{"formula": "Sn3Ge2Si", "sg": "I-4m2", "xc": "HSE06", "remark": "without LO-TO splitting", "maximum zone-center phonon frequency (no LO-TO splitting) [cm^-1]": 346}
{"formula": "CdHgZn4S6", "sg": "P3m1", "xc": "r2SCAN", "remark": "without LO-TO splitting", "maximum zone-center phonon frequency (no LO-TO splitting) [cm^-1]": 337}
{"formula": "OsCu5", "sg": "Cmmm, #65", "xc": "PBEsol", "remark": "without LO-TO splitting", "maximum zone-center phonon frequency (no LO-TO splitting) [cm^-1]": 250}
{"formula": "WPdPt", "sg": "Cmcm, #63", "case": "(100) biaxial strain, ε = +1.2%", "xc": "PET-MAD-S 1.6 (machine-learned potential)", "remark": "without LO-TO splitting", "maximum zone-center phonon frequency (no LO-TO splitting) [cm^-1]": 229}
{"formula": "Mg4LaCd", "sg": "P4/mmm", "xc": "AM05", "remark": "without LO-TO splitting", "maximum zone-center phonon frequency (no LO-TO splitting) [cm^-1]": 235}
{"formula": "Nb3Pd", "sg": "Pm-3n, #223", "case": "fixed V3Pd cell", "xc": "HSE06", "remark": "doubtful: the k-mesh, or the interpolation on it, may be too coarse; without LO-TO splitting", "maximum zone-center phonon frequency (no LO-TO splitting) [cm^-1]": 322}
{"formula": "V3PdCu", "sg": "I4mm", "xc": "PET-OMat-S (machine-learned potential)", "remark": "without LO-TO splitting", "maximum zone-center phonon frequency (no LO-TO splitting) [cm^-1]": 299}
{"formula": "Cd2Zn3O5", "sg": "I-4m2", "xc": "r2SCAN", "remark": "without LO-TO splitting", "maximum zone-center phonon frequency (no LO-TO splitting) [cm^-1]": 530}
{"formula": "copper aluminum ditelluride", "sg": "I-42d, #122", "case": "(001) biaxial strain, ε = -1.6%", "xc": "HSE06", "remark": "without LO-TO splitting", "maximum zone-center phonon frequency (no LO-TO splitting) [cm^-1]": 333}
{"formula": "BAl3P3As", "sg": "Pm", "xc": "MACE-MPA-0 (machine-learned potential)", "remark": "without LO-TO splitting", "maximum zone-center phonon frequency (no LO-TO splitting) [cm^-1]": 431}
{"formula": "Ba2HfO4", "sg": "I4/mmm, #139", "xc": "r2SCAN", "remark": "without LO-TO splitting", "maximum zone-center phonon frequency (no LO-TO splitting) [cm^-1]": 544}
{"formula": "Zr2WV3", "sg": "R-3m, #166", "xc": "PET-OMat-S (machine-learned potential)", "remark": "without LO-TO splitting", "maximum zone-center phonon frequency (no LO-TO splitting) [cm^-1]": 287}
{"formula": "Cd2SnS3", "sg": "P-3m1, #164", "xc": "PBEsol", "remark": "without LO-TO splitting", "maximum zone-center phonon frequency (no LO-TO splitting) [cm^-1]": 252}
{"formula": "Ba2CuAu", "sg": "P63/mmc", "case": "+1.5% uniaxial strain along [1-100], other dimensions held", "xc": "PBEsol", "remark": "without LO-TO splitting", "maximum zone-center phonon frequency (no LO-TO splitting) [cm^-1]": 142}
{"formula": "VPtGe", "sg": "P21/m, #11", "case": "(100) in-plane biaxial strain of +4.5%, no out-of-plane cell relaxation", "xc": "r2SCAN", "remark": "without LO-TO splitting", "maximum zone-center phonon frequency (no LO-TO splitting) [cm^-1]": 264}
{"formula": "Zr5Al", "sg": "Cmmm, #65", "case": "fixed Zr5In cell", "xc": "HSE06", "remark": "without LO-TO splitting", "maximum zone-center phonon frequency (no LO-TO splitting) [cm^-1]": 228}
{"formula": "HgCd5S3Se3", "sg": "P3m1", "xc": "Stillinger-Weber (force field)", "remark": "without LO-TO splitting", "maximum zone-center phonon frequency (no LO-TO splitting) [cm^-1]": 366}
{"formula": "LuAlNb2O8", "sg": "Cm, #8", "xc": "SevenNet-l3i5 (machine-learned potential)", "remark": "without LO-TO splitting", "maximum zone-center phonon frequency (no LO-TO splitting) [cm^-1]": 892}
{"formula": "BeMn3Se4", "sg": "R3m, #160", "xc": "PET-OMat-S (machine-learned potential)", "remark": "not the ground state; without LO-TO splitting", "maximum zone-center phonon frequency (no LO-TO splitting) [cm^-1]": 492}
{"formula": "cesium hydrosulfide", "sg": "P21/m, #11", "case": "fixed CsHSe cell", "xc": "r2SCAN", "remark": "without LO-TO splitting", "maximum zone-center phonon frequency (no LO-TO splitting) [cm^-1]": 2659}
{"formula": "tetragonal yttrium disilicide", "case": "(110) biaxial strain, ε = +3%", "xc": "optB88-vdW", "remark": "without LO-TO splitting", "maximum zone-center phonon frequency (no LO-TO splitting) [cm^-1]": 370}
{"formula": "Sn3Pb2Si3", "sg": "Amm2, #38", "xc": "r2SCAN", "remark": "without LO-TO splitting", "maximum zone-center phonon frequency (no LO-TO splitting) [cm^-1]": 384}
{"formula": "PdAu2AgIn", "sg": "P3m1, #156", "xc": "HSE06", "remark": "without LO-TO splitting", "maximum zone-center phonon frequency (no LO-TO splitting) [cm^-1]": 167}
{"formula": "HgInCl", "sg": "F-43m, #216", "xc": "PBEsol", "remark": "without LO-TO splitting", "maximum zone-center phonon frequency (no LO-TO splitting) [cm^-1]": 87}
{"formula": "Mo3Ag", "sg": "Pm-3n", "xc": "EAM (force field)", "remark": "without LO-TO splitting", "maximum zone-center phonon frequency (no LO-TO splitting) [cm^-1]": 323}
{"formula": "In4N2PAs", "sg": "Pm, #6", "case": "sheared by +6.75% between the [010] and [001] axes", "xc": "r2SCAN", "remark": "without LO-TO splitting", "maximum zone-center phonon frequency (no LO-TO splitting) [cm^-1]": 501}
{"formula": "Mg3Cd", "sg": "Fm-3m, #225", "case": "fixed Mg3Nd cell", "xc": "HSE06", "remark": "without LO-TO splitting", "maximum zone-center phonon frequency (no LO-TO splitting) [cm^-1]": 158}
{"formula": "Al3PSb2", "sg": "I-4m2", "xc": "r2SCAN", "remark": "without LO-TO splitting", "maximum zone-center phonon frequency (no LO-TO splitting) [cm^-1]": 389}
{"formula": "Ba2LuPO6", "sg": "Fm-3m, #225", "case": "(001) biaxial strain, ε = +1.6%", "xc": "HISS+SOC", "remark": "without LO-TO splitting", "maximum zone-center phonon frequency (no LO-TO splitting) [cm^-1]": 796}
{"formula": "Ba2SnGe", "sg": "Amm2, #38", "xc": "PBEsol", "remark": "without LO-TO splitting", "maximum zone-center phonon frequency (no LO-TO splitting) [cm^-1]": 165}
{"formula": "Zr2AuAg", "sg": "P4mm, #99", "xc": "SevenNet-0 (machine-learned potential)", "remark": "without LO-TO splitting", "maximum zone-center phonon frequency (no LO-TO splitting) [cm^-1]": 177}
{"formula": "δ-Pd2Al3", "xc": "optB88-vdW", "remark": "without LO-TO splitting", "maximum zone-center phonon frequency (no LO-TO splitting) [cm^-1]": 318}